compound & space group & case & theory & G0W0 class margin [eV] & E$_{inv}$ (G0W0, negative for inverted bands) [eV] & lasting inversion energy E$_{inv}$ at the G_0W_0 level [eV] \\
\hline
Bi$_{4}$PoTe$_{4}$Se & C2/m & start: HSE06 & G0W0 from HSE06 with spin-orbit coupling & 0.57 & -0.57 & -0.57 \\